| Crystal | Symmetry | System | Method | Lowest zone-center optical phonon frequency (negative if imaginary) [1/cm] |
|---|---|---|---|---|
| WRu2Ni intermetallic | P4/mmm | +1% uniaxial strain along [001] | DFT-PBEsol | 116.3 |